{"formula": "ZnHfO3", "sg": "R3c", "xc": "r2SCAN", "static dielectric constant κ": 28}
{"formula": "NaSr2InI2Br4", "sg": "P1", "xc": "r2SCAN+D3(BJ)", "static dielectric constant κ": 9}
{"formula": "SiO2", "sg": "C2221", "case": "+1.2% shear strain between [100] and [010]", "xc": "r2SCAN", "static dielectric constant κ": 4, "experimental value": "unstrained SiO2 (amorphous): static permittivity = 3.75 (300 K)"}
{"formula": "Mg3V2O8", "sg": "Cmce", "case": "ε_biax = -0.5% in the (001) plane", "xc": "PBEsol", "static dielectric constant κ": 9, "experimental value": "unstrained Mg3V2O8 (orthorhombic, Cmce): static permittivity = 9.1 (ceramic, microwave frequency, sintered at 1050 C)"}